First-principles data

Ba3Hg10In (Immm)
functional: r2SCAN
width of the hyperbolic frequency range: 0.00 eV
avg. Im ε_inter for λ from 800 to 2500 nm: 48

Ca1 Mg9 Y2 (R-3m)
functional: r2SCAN
plasma energy ħω_p: 3.55 eV
√⟨v_F²⟩: 4.14 ×10⁵ m/s
product of electrical resistivity ρ and carrier mean free path λ: 17.6 ×10⁻¹⁶ Ω m²
lowest Drude plasma frequency: 3.47 eV
max. plasma freq.: 3.60 eV
ρ_0λ along the best axis: 17.2 ×10⁻¹⁶ Ω m²

Ag1 Ba1 S1 Se2 Y1 (Cmcm)
functional: r2SCAN+rVV10 shifted to the HSE06 gap
real part of the refractive index for E ∥ a at 589 nm: 2.72
refractive index along the b axis at 589 nm: 2.66
index of refraction for c-polarized light (589 nm): 2.68

F8 In1 Pd2 (C2/m)
functional: r2SCAN+rVV10
single-crystal elastic constant C11: 116 GPa
single-crystal elastic constant C12: 42.6 GPa
single-crystal elastic constant C13: 32.1 GPa
single-crystal elastic constant C22: 152 GPa
single-crystal elastic constant C23: 34.9 GPa
single-crystal elastic constant C33: 87.8 GPa

CuAuF6 (R-3)
functional: HSE06
calculated energy band gap: 1.26 eV

C9H27Si3Sn (R32)
functional: r2SCAN+rVV10
per-atom electron population of the occupied Sn(5s) states: 1.3
Sn 5s-band center vs. VBM (occupied states): -6.21 eV
per-atom electron population of the occupied Sn(5p) states: 2.8
Sn 5p-band center vs. VBM (occupied states): -0.95 eV
per-atom electron population of the occupied Si(3p) states: 2.1
per-atom electron population of the occupied C(2p) states: 3.7

Sr2RuN3 (C2/c)
functional: r2SCAN
average Bader volume of Sr: 17.2 Å^3
average Bader volume of Ru: 14.0 Å^3
average Bader volume of N: 15.8 Å^3

Cr1 La3 N5 (I4/mcm)
functional: r2SCAN
per-atom electron population of the occupied La(5d) states: 1.4
La 5d-band center vs. VBM (occupied states): -2.78 eV
per-atom electron population of the occupied La(4f) states: 0.2
La 4f-band center vs. VBM (occupied states): -1.70 eV
per-atom electron population of the occupied Cr(3d) states: 4.1
Cr 3d-band center vs. VBM (occupied states): -4.19 eV